Calculated properties

formula & space group & case & theory & remark & result & experiment \\
\hline
ScKSnS$_{4}$ & Imma & - & HISS & - & cell volume per atom 25.4 Å^3/atom & - \\
Ru$_{2}$Hf$_{2}$C$_{3}$ & C2/m & - & GGA-PBEsol & - & enthalpy of formation -0.41 eV atom⁻¹ & - \\
Y$_{2}$ScHf$_{3}$Ir$_{6}$ & Immm & - & r²SCAN & - & cell volume per atom 18.0 Å^3/atom & - \\
FeCoAl$_{2}$ & P4/mmm & P4/mmm ordering, 33% unlike pairs & LDA & - & magnetic moment per atom 0.12 Bohr magnetons per atom & - \\
Rb$_{2}$K$_{2}$MgBi$_{2}$ & R$\bar{3}$m & - & SCAN & doubtful: it includes the strain energy of another functional's geometry & enthalpy of formation -0.41 eV atom⁻¹ & - \\
SiCl$_{2}$F$_{3}$I & Cmce & pressurized to 0.5 GPa & LDA & - & harmonic mean of the directional hole effective masses 1.273 m0 & - \\
InGaAs$_{2}$ & P4/mmm & - & LDA & - & calculated energy band gap 0.00 eV & Ga0.5In0.5As (alloy, F-43m): band gap 0.72 eV (polycrystal, 300 K, direct, n = 5e16 to 2.5e18 cm-3, photoconductivity) \\
Mg$_{5}$ZnSTe$_{5}$ & P3m1 & - & r²SCAN+SOC & - & cell volume per atom 30.9 Å^3/atom & - \\
Sc2ZnAl & P4/mmm & - & GAM & - & transverse sound velocity v$_{t}$ of the polycrystalline aggregate 3.768 km s⁻¹; Debye temperature (elastic) 465.8 K & - \\
Mn2Ga2Se5 & P-3m1 & - & LDA & not the ground state & elastic constant C$_{33}$ 63.43 GPa; elastic constant C$_{44}$ 13.86 GPa; maximum spin magnetic moment on a single atom 3.600 μ_B; magneto-crystalline anisotropy energy per atom (positive values indicate an easy axis) 0.052 meV atom⁻¹; uniaxial magnetocrystalline anisotropy constant K$_{u}$ (positive for easy axis) 0.403 MJ/m³; atomic orbital magnetic moment (most magnetic element) 0.030 μ_B & - \\
C$_{8}$H$_{8}$OS$_{2}$ & P$\bar{1}$ & (001) plane strained biaxially by +1.5% & r²SCAN+D3(BJ)-ATM & - & harmonic mean of the directional hole effective masses 4.481 m0; energy relative to the unstrained structure 0.270 meV atom⁻¹; mean in-plane stress σ$_{∥}$ (positive = tensile) 0.330 GPa & - \\
Ir4PtNi & Pm & - & r²SCAN & - & density 20.26 g/cm^3; mean nearest-neighbour distance 2.670 Å; unit-cell edge length a 5.432 Å; cell length b 4.389 Å; lattice parameter c 7.156 Å; cell angle beta (conventional cell) 100.7 ° & - \\
BaSrTl$_{2}$I$_{6}$ & R3 & +4.5% [0001] uniaxial strain, lateral dimensions fixed & GGA-PBEsol & - & harmonic mean of the directional hole effective masses 0.890 m0; median optical transition energy E$_{med}$ 5.495 eV; energy relative to the unstrained structure 4.150 meV atom⁻¹; uniaxial stress (tension positive) 0.653 GPa & - \\
Li3MgRu4Zn4 & Cm & - & GGA-PBEsol & - & N(E) within ~0.4 eV of E$_{F}$ 0.501 states/eV per atom; Voigt–Reuss–Hill shear modulus 38.27 GPa; VRH Young's modulus 104.2 GPa; isotropic Poisson ratio (VRH) 0.361; polycrystalline longitudinal sound velocity 4.874 km s⁻¹; transverse sound velocity v$_{t}$ of the polycrystalline aggregate 2.273 km s⁻¹ & - \\
Ta5Cr4Mo & P4/mmm & - & HSE & - & cell volume per atom 14.9 Å^3/atom & - \\
Sr$_{2}$HfNbSe$_{6}$ & P4/mmm & - & revTPSS & - & N(E) within ~0.2 eV of E$_{F}$ 0.317 states/eV per atom & - \\
PbAuBiSe$_{3}$ & P2$_{1}$/m & - & GGA-PBEsol & - & calculated energy band gap 0.00 eV & - \\
Mg$_{3}$Sc$_{2}$O$_{6}$ & R3m & lattice parameters set to Mg$_{3}$Ga$_{2}$O$_{6}$ values & GGA-PBEsol & - & calculated E$_{g}$^dir 2.910 eV & - \\
KAcCl$_{4}$ & Imma & - & r²SCAN & - & enthalpy of formation -2.64 eV atom⁻¹ & - \\
La2ScInO6 & P21/c & - & HSE & - & calculated E$_{g}$^dir 5.243 eV & - \\
CdZn$_{2}$HgS$_{4}$ & I$\bar{4}$ & lattice parameters set to CdZn$_{2}$HgSe$_{4}$ values & HSE & - & electron band mass 0.14 m0 & - \\
CaMg$_{5}$ZnCu & C2 & - & GGA-PBEsol & - & cell volume per atom 21.7 Å^3/atom & - \\
BaCuZn$_{2}$ & Cmcm & +0.75% axial strain in the [100] direction & TM & - & N(E) within ~0.2 eV of E$_{F}$ 0.517 states/eV per atom & - \\
AgAlSiTe$_{4}$ & I$\bar{4}$ & +0.8% axial strain in the [001] direction & B1WC & - & calculated energy band gap 1.85 eV & - \\
W3Mo2Ru3 & Pm & at 10 GPa & r²SCAN & - & cell volume per atom 14.7 Å^3/atom & - \\
Ba$_{2}$Mn$_{2}$Rh$_{2}$As$_{3}$P & C2 & pressurized to 4.5 GPa & r²SCAN & - & longest center-to-vertex distance in the Rh coordination polyhedron 2.373 Å; ΔV/V$_{0}$ -4.876 % & - \\
TaNbPd6 & P-6m2 & -1% biaxial strain in the (11-20) plane & HSEsol+SOC & - & N(E) within ~0.2 eV of E$_{F}$ 0.385 states/eV per atom & - \\
B2 TiAl & Pm-3m & - & GGA-PBEsol & - & N(E) within ~0.2 eV of E$_{F}$ 1.163 states/eV per atom; mean Fermi speed 2.747 10⁵ m/s & - \\
Nb$_{3}$Sb$_{2}$ & R$\bar{3}$m & pressurized to 2 GPa & GGA-PBEsol & - & cell volume per atom 20.5 Å^3/atom & - \\
Cd$_{2}$Al$_{2}$Se$_{3}$Te$_{2}$ & P$\bar{3}$m1 & (0001) plane strained biaxially by +3% & PET-MAD-S 1.6+D3(BJ) (machine-learned potential) & - & energy relative to the unstrained structure 14.18 meV atom⁻¹; mean in-plane stress σ$_{∥}$ (positive = tensile) 2.715 GPa & - \\
SbS$_{2}$ & Pa$\bar{3}$ & - & rev-vdW-DF2 & - & N(E) within ~0.4 eV of E$_{F}$ 0.756 states/eV per atom; relative energy E$_{rel}$ (reference: C2/m structure) 244.1 meV atom⁻¹ & - \\
PNO$_{2}$F$_{6}$ & C2/m & (001) plane strained biaxially by -2% & B1WC & - & calculated energy band gap 5.45 eV & - \\